Calculated properties

Task: estimate the r2SCAN result for a Ga atom (bonded to 4 O at 1.81 to 1.89 Å) in amorphous Ga2O3 (defect-free, quenched sample 7) (remark: such values missed their lab check; a learned potential made the glass).
Answer: ⁷¹Ga NMR quadrupolar coupling parameter C_Q 20.3 MHz and quadrupolar asymmetry parameter η$_{Q}$ 0.80

Task: estimate the HSE06 on r2SCAN geometries result for a Ga atom (bonded to 4 O; 2.73 Å from the defect) at interstitial H (charge +1; as a hydroxyl; nearest metals Ga at 2.3 Å, Zn at 2.3 Å, Ga at 2.6 Å, Ga at 2.7 Å and Ga at 2.8 Å) in amorphous gallium zinc oxide with an atomic Ga:Zn ratio of 5:1 (remark: such values missed their lab check; a learned potential made the glass; includes a lasting rearrangement of the glass).
Answer: ⁷¹Ga NMR quadrupolar coupling parameter C_Q 26.9 MHz